Simulation summary

calcite-type FeBO3 (R-3c, no. 167) was studied in r2SCAN+U, where its weak magnetisation μ0M equals 16.4 mT.

Within r2SCAN meta-GGA, CdZr3 (P4/mmm, no. 123) is found to have a density of 7.09 g/cm³, an energy above competing phases of 14 meV/atom, a cohesive energy of 4.62 eV/atom and a states at Fermi level of 0.91 per eV per atom.

WEuN2H (P4/mmm, no. 123) was studied in r2SCAN meta-GGA, where its shear modulus equals 116 GPa and its Young's modulus equals 292 GPa.

CsAgCl2 (Cmcm) was studied in r2SCAN+rVV10, where its bulk modulus equals 25 GPa.